Simulation summary

crystal, space group, case, method, remark, formation energy [eV]
AgCuAl2, P2/m, "neutral Ag vacancy, 32-atom cell, from the pure elements", PBEsol+D3(BJ), doubtful: it includes the strain energy of another functional's geometry, 1.4
In2GaAlN4, Pm, "neutral Al-on-Ga antisite, 32-atom cell, from the pure elements", LDA, doubtful: it includes the strain energy of another functional's geometry, -1.8